Computed values

* Np$_{3}$InNa$_{4}$S$_{8}$ in R$\bar{3}$m: r2SCAN magnetic moment 0.74 μB per atom
* Ca$_{3}$Fe$_{2}$Se$_{6}$O$_{18}$ in R$\bar{3}$c: r²SCAN+U magnetic moment 0.00 μB per atom
* Pa$_{2}$SrF$_{11}$ in Ibam: r2SCAN magnetic moment 0.07 μB per atom
* La2AgF8 in C2/m: r2SCAN magnetic moment 0.00 μB per atom